First-principles data

* Ga$_{8}$BiAs$_{7}$ [F$\bar{4}$3m]: r2SCAN G 43 GPa, elastic modulus (E) 107 GPa
* CuGaSeS [Cc]: r2SCAN G 36 GPa, elastic modulus (E) 93 GPa
* Ti$_{3}$PtN [Cmcm]: r2SCAN+rVV10 G 99 GPa, elastic modulus (E) 257 GPa
* Cu2HgO2 [P43212]: r2SCAN G 13 GPa, elastic modulus (E) 38 GPa